Calculated properties

With RPBE//r2SCAN+rVV10, we obtain for the etch step (*C)3CH + O(g) → (*C)3C• + OH(g) (O• taking H) on diamond(111), with one H on each top C atom (0.88 nm² cell) (remark: not checked against measurements; the gas has taken charge in one state, which semilocal DFT tends to put too low) a ΔE_ads before reaction (negative if bound) of -0.42 eV.

Calculations on the etch step (*O)SiF3 + HCl(g) → *OH + SiClF3(g) (HCl breaking the last Si-O back bond; once the site has reacted with 3 HF) on bare α-quartz SiO2(0001), closed by siloxane bridges (1.44 nm² cell) with RPBE//r2SCAN+rVV10 (remark: not checked against measurements) yield a ΔE_ads prior to reaction (< 0 when bound) of 0.05 eV, a reaction energy ΔEr (free reactants → free products) of -0.08 eV, a ΔEr for the most favorable site identified (isolated reactants → isolated products) of -0.11 eV, a reaction energy before product desorption (relative to isolated reactants) of 0.05 eV and an energy required to desorb the volatile reaction product of -0.13 eV.

Calculations on the reaction N-H* + As(NMe2)3 → N-As(NMe2)2* + HNMe2 (first ligand exchange) on β-Si3N4(0001) terminated with 6.0 NH2 and 6.0 NH groups per nm² (1.50 nm² cell) with RPBE//r2SCAN+rVV10 (remark: not checked against measurements) yield a ΔE_ads of the pre-reaction complex (negative when bound) of 0.50 eV, a reaction energy after byproduct desorption, relative to the separated reactants of 0.28 eV and a reaction energy ΔEr before product desorption, referenced to the separated reactants of 2.02 eV.

Calculations on the etch step *InBr + Br2(g) → *InBr-Br + Br (on 1 P), where Br is shared with In (Br2 splitting its Br-Br bond; once the site has reacted with 1 Br2) on clean InP(110) slab (1.47 nm² cell) with RPBE//r2SCAN+rVV10 (remark: not checked against measurements) yield a ΔE_ads before reaction (negative if bound) of -0.21 eV and a reaction energy referenced to the separated reactants of -1.00 eV.

Calculations on the ligand transfer Cl* + Hhfac → hfac* + HCl, which hands hfac to the added Co atom (originally bonded to 4 Cl) on CoCl2(10-14) + 1 CoCl2 unit (1.49 nm² cell) with HSE06-D3(BJ)//r2SCAN+rVV10 (remark: not checked against measurements) yield a ΔE_ads before reaction (negative if bound) of -0.94 eV, a reaction energy ΔE = E(separated products) − E(separated reactants) of -0.46 eV, a ΔE from separated reactants to adsorbed products, prior to desorption of -0.75 eV and an energy of the desorbed gaseous product relative to its adsorbed state of 0.28 eV.

With rev-vdW-DF2//r2SCAN+rVV10, we obtain for the reaction Si2H6(g) → SiH3* + SiH3* (dissociative adsorption; SiH3 goes to the N atom and SiH3 to the Al atom) at two bonded surface atoms (bare Al and bare N) on clean AlN(11-20) (1.07 nm² cell) (remark: not checked against measurements) a ΔE_ads of the pre-reaction complex (negative when bound) of -1.63 eV and a reaction energy ΔEr with respect to the isolated reactants of -2.15 eV.

With HSE06-D3(BJ)//r2SCAN+rVV10, we obtain for the reaction SnH4(g) → SnH3* + H* (dissociative adsorption) at the two atoms of one dimer (bare Ge and bare Ge) on clean Si(001)-2×1 (2.36 nm² cell) (remark: not checked against measurements) an adsorption energy of the reactant before it reacts (negative values mean binding) of -0.84 eV.

Calculations on the reaction Zn(CH3)2(g) → ZnCH3* + CH3* (dissociative adsorption) at two atoms of one trimer (bare As and bare As) on (2×2) reconstruction of clean GaAs(111)B (1.66 nm² cell) with RPBE//r2SCAN+rVV10 (remark: not checked against measurements) yield an adsorption energy of the reactant before it reacts (negative values mean binding) of 0.50 eV and an energy of reaction, from isolated reactants to product of 0.13 eV.

With rev-vdW-DF2//r2SCAN+rVV10, we obtain for the reaction GaCl3(g) → GaCl2* + Cl* (dissociative adsorption; GaCl2 goes to the Sb atom and Cl to the In atom) at two bonded surface atoms (bare In and bare Sb) on clean InSb (110) facet (1.80 nm² cell) (remark: not checked against measurements) an adsorption energy of the reactant before it reacts (negative values mean binding) of -1.86 eV and an energy of reaction, from isolated reactants to product of -1.50 eV.

Calculations on the ligand transfer F* + Ga(CH3)3 → CH3* + GaF(CH3)2, which hands CH3 to a top Al atom (originally bonded to 4 F and 2 O) on amorphous-phase AlOF (1.39 nm² cell) with rev-vdW-DF2//r2SCAN+rVV10 (remark: not checked against measurements; one site of one small amorphous model; the starting site has a lower form) yield a ΔE_ads before reaction (negative if bound) of -0.65 eV and a ΔE from separated reactants to adsorbed products, prior to desorption of -0.06 eV.

With HSE06-D3(BJ)//r2SCAN+rVV10, we obtain for the ligand transfer F* + Zn(C2H5)2 → C2H5* + ZnF(C2H5), which hands C2H5 to the added Zr atom (originally bonded to 6 F) on β-ZrF4(100) with one ZrF4 adunit (1.54 nm² cell) (remark: not checked against measurements) a ΔE_ads before reaction (negative if bound) of -0.79 eV, a ΔE from separated reactants to adsorbed products, prior to desorption of -0.67 eV and a ΔEr between separated reactants and separated products, surface in its lowest-lying structure found of 0.73 eV.

With rev-vdW-DF2//r2SCAN+rVV10, we obtain for the reaction Ge-H* + GaMe3 → Ge-GaMe2* + CH4 (ligand exchange on a hydrogen-ended surface) on Ge(100)-(2×1), with one H on each dimer atom (1.28 nm² cell) (remark: not checked against measurements) an adsorption energy of the reactant before it reacts (negative values mean binding) of -0.44 eV, a net reaction energy including product desorption, from separated reactants to separated products of -1.15 eV, an energy of the adsorbed products relative to the separated reactants, before desorption of -1.27 eV and an energy needed to release the adsorbed product into the gas phase of 0.12 eV.

Calculations on the etch step (*Si)SiF3 + H2O(g) → *SiH + SiF3(OH)(g) (H2O breaking the last Si-Si back bond; once the site has reacted with 2 F2) on Si(110) surface with each topmost Si atom bonded to one F atom (1.25 nm² cell) with r2SCAN+rVV10 (remark: not checked against measurements) yield a ΔE_ads prior to reaction (< 0 when bound) of -0.25 eV.

With rev-vdW-DF2//r2SCAN+rVV10, we obtain for the reaction O-H* + Hf(NEtMe)4 → O-Hf(NEtMe)3* + HNEtMe (first ligand exchange) on chlorinated α-Al2O3(0001), with 5.1 terminal Cl and 5.1 bridging OH per nm² (1.37 nm² cell) (remark: not checked against measurements) an adsorption energy of the reactant before it reacts (negative values mean binding) of -0.51 eV and an energy of the separated products relative to the separated reactants, at the best site found of -0.84 eV.

With HSE06-D3(BJ)//r2SCAN+rVV10, we obtain for the reaction PH2C(CH3)3(g) → PHC(CH3)3* + H* (dissociative adsorption; PHC(CH3)3 goes to the In atom and H to the As atom) at a threefold atom at the trench's edge and the dimer atom that it bears (bare In and bare As) on clean InAs(001)-β2(2×4) (2.96 nm² cell) (remark: not checked against measurements) an adsorption energy of the reactant before it reacts (negative values mean binding) of -1.37 eV and an energy of reaction, from isolated reactants to product of -0.91 eV.

With RPBE//r2SCAN+rVV10, we obtain for the ligand transfer F* + SiHCl(CH3)2 → Cl* + SiHF(CH3)2, which hands Cl to a top Ga atom (originally bonded to 3 N and 3 F) on GaN(0001), with three F for every four top Ga atoms (1.40 nm² cell) (remark: not checked against measurements; the polar slab has an unscreened field) a ΔE_ads before reaction (negative if bound) of -0.21 eV, a ΔE from separated reactants to adsorbed products, prior to desorption of -0.41 eV and a ΔEr between separated reactants and separated products, surface in its lowest-lying structure found of -0.64 eV.

With RPBE//r2SCAN+rVV10, we obtain for the etch step CF4(g) → CF3 (on 1 Mg and 1 O) + F (on 1 Mg), with the surface's Mg-O parted (CF4 breaking its C-F bond) on clean (100) facet of MgO (1.41 nm² cell) (remark: not checked against measurements) a ΔE_ads prior to reaction (< 0 when bound) of 0.19 eV and a ΔE_rxn from isolated reactants to product of 0.09 eV.

Calculations on the reaction AlCl3 → AlCl2* + Cl* (dissociative adsorption) on unpassivated TiN(100) surface (1.16 nm² cell) with rev-vdW-DF2//r2SCAN+rVV10 (remark: not checked against measurements; its electronic state is in doubt) yield an adsorption energy of the reactant before it reacts (negative values mean binding) of -2.63 eV.

Calculations on the etch step *Ti + *OH + HCl(g) → *Ti-Cl + H2O(g) (HCl turning OH into H2O; once the site has reacted with 1 HCl) on bare anatase TiO2(001) (1.28 nm² cell) with r2SCAN+rVV10 (remark: not checked against measurements; the surface is metastable, as it has a lower form) yield a ΔE_ads before reaction (negative if bound) of -0.38 eV.

Calculations on the reaction O-H* + AlCl3 → O-AlCl2* + HCl (first ligand exchange) on hydroxyl-terminated β-Ga2O3(010), 5.8 terminal OH and 5.8 bridging OH per nm² (1.37 nm² cell) with ωB97M-V//r2SCAN+rVV10 (remark: not checked against measurements) yield an adsorption energy of the reactant before it reacts (negative values mean binding) of -2.47 eV, a net reaction energy including product desorption, from separated reactants to separated products of -1.69 eV, an energy of the separated products relative to the separated reactants, at the best site found of -2.49 eV, an energy of the adsorbed products relative to the separated reactants, before desorption of -2.05 eV and an energy needed to release the adsorbed product into the gas phase of 0.35 eV.

With rev-vdW-DF2//r2SCAN+rVV10, we obtain for the ligand transfer F* + SOCl2 → Cl* + SOFCl, which hands Cl to a top Ga atom (originally bonded to 5 F) on fivefold-coordinated site on GaF3(01-12) (2.01 nm² cell) (remark: not checked against measurements) a ΔE_ads before reaction (negative if bound) of -1.10 eV and a ΔE from separated reactants to adsorbed products, prior to desorption of -0.43 eV.

Calculations on the reaction O-H* + SiH(NMe2)3 → O-SiH(NMe2)2* + HNMe2 (first ligand exchange) on wurtzite ZnO(10-10) surface, hydroxylated to 3.0 terminal OH nm⁻² and 3.0 bridging OH nm⁻², with 3.0 H2O nm⁻² (1.34 nm² cell) with r2SCAN+rVV10 (remark: not checked against measurements) yield an adsorption energy of the reactant before it reacts (negative values mean binding) of -0.86 eV, a net reaction energy including product desorption, from separated reactants to separated products of -0.38 eV and an energy of the separated products relative to the separated reactants, at the best site found of -1.16 eV.

Calculations on the reaction O-H* + GeCl4 → O-GeCl3* + HCl (first ligand exchange) on hydroxylated m-HfO2(-111) with 2.3 terminal and 2.3 bridging OH per nm² (1.31 nm² cell) with r2SCAN+rVV10 (remark: not checked against measurements) yield a ΔE_ads of the pre-reaction complex (negative when bound) of -1.53 eV and an E(separated products) − E(separated reactants) at the best site found of -0.88 eV.

With rev-vdW-DF2//r2SCAN+rVV10, we obtain for the ligand transfer F* + BCl3 → Cl* + BFCl2, which hands Cl to a top Sn atom (originally bonded to 6 F; already with 2 Cl in place of as many F) on (001) surface of SnF4 (1.65 nm² cell) (remark: not checked against measurements) a ΔE_ads before reaction (negative if bound) of -0.28 eV and a ΔE from separated reactants to adsorbed products, prior to desorption of 0.04 eV.

Calculations on the reaction TaCl5 → TaCl4* + Cl* (dissociative adsorption) on clean (111) surface of Cu (0.88 nm² cell) with r2SCAN+rVV10 (remark: not checked against measurements) yield an adsorption energy of the reactant before it reacts (negative values mean binding) of -1.61 eV, an energy of reaction, from isolated reactants to product of -1.83 eV and an E_rxn at the most stable site found (product vs. separated reactants) of -2.04 eV.

Calculations on the reaction Ge2H6(g) + Cl* → GeH3* + GeH3Cl(g) (exchange with a surface group; the two bonds swap partners) at a surface Sn atom next to Ge on Ge(001)-(2×1)-Cl surface (2.56 nm² cell) with r2SCAN+rVV10 (remark: not checked against measurements) yield an adsorption energy of the reactant before it reacts (negative values mean binding) of -0.33 eV.

Calculations on the ligand transfer F* + AlCl2(CH3) → Cl* + AlFCl(CH3), which hands Cl to a top Zn atom (originally bonded to 5 F) on (110) surface of ZnF2 (1.65 nm² cell) with HSE06-D3(BJ)//r2SCAN+rVV10 (remark: not checked against measurements) yield a ΔE_ads before reaction (negative if bound) of -2.59 eV and a reaction energy ΔE = E(separated products) − E(separated reactants) of -0.46 eV.

With r2SCAN+rVV10, we obtain for the reaction GeH4(g) + H* → GeH3* + H2(g) (exchange with a surface group; the molecule's H atom bonds to the surface group's H atom, and the rest of the molecule stays on the surface) at a surface In atom on hydrogen-covered InN(0001) (H on three top atoms in four, 1.30 nm² cell) (remark: not checked against measurements) an adsorption energy of the reactant before it reacts (negative values mean binding) of -0.55 eV, a net reaction energy including product desorption, from separated reactants to separated products of -0.47 eV, an energy of the adsorbed products relative to the separated reactants, before desorption of -0.64 eV and an energy needed to release the adsorbed product into the gas phase of 0.17 eV.

With r2SCAN+rVV10, we obtain for the etch step SOCl2(g) → Cl (on 3 Y) + SOCl (on 1 O and 1 Y) (SOCl2 breaking its S-Cl bond) on pristine (111) facet of bixbyite-phase Y2O3 (1.94 nm² cell) (remark: not checked against measurements) a ΔE_ads prior to reaction (< 0 when bound) of -1.23 eV and a ΔE_rxn from isolated reactants to product of -4.10 eV.

With RPBE//r2SCAN+rVV10, we obtain for the reaction N2H4 → NHNH2* + H* (dissociative adsorption) on unpassivated RuO2(110) surface (1.18 nm² cell) (remark: not checked against measurements; its electronic state is in doubt; r2SCAN+rVV10's magnetism here may be an artefact) an adsorption energy of the reactant before it reacts (negative values mean binding) of -1.34 eV and an energy of reaction, from isolated reactants to product of -1.18 eV.

With rev-vdW-DF2//r2SCAN+rVV10, we obtain for the ligand transfer Cl* + Hhfac → hfac* + HCl, which hands hfac to a top La atom (originally bonded to 8 Cl) on (10-10) surface of LaCl3 (1.96 nm² cell) (remark: not checked against measurements) a ΔE_ads before reaction (negative if bound) of -0.80 eV, a reaction energy ΔE = E(separated products) − E(separated reactants) of -0.13 eV, a ΔE from separated reactants to adsorbed products, prior to desorption of -0.36 eV and an energy of the desorbed gaseous product relative to its adsorbed state of 0.23 eV.

With HSE06-D3(BJ)//r2SCAN+rVV10, we obtain for the reaction Mg(C5H5)2(g) → MgC5H5* + C5H5* (dissociative adsorption; MgC5H5 goes to the Ga atom and C5H5 to the P atom) at two top atoms that face each other across a trough (bare Ga and bare P) on clean GaP (110) facet (1.25 nm² cell) (remark: not checked against measurements) an adsorption energy of the reactant before it reacts (negative values mean binding) of -1.34 eV and an energy of reaction, from isolated reactants to product of -0.70 eV.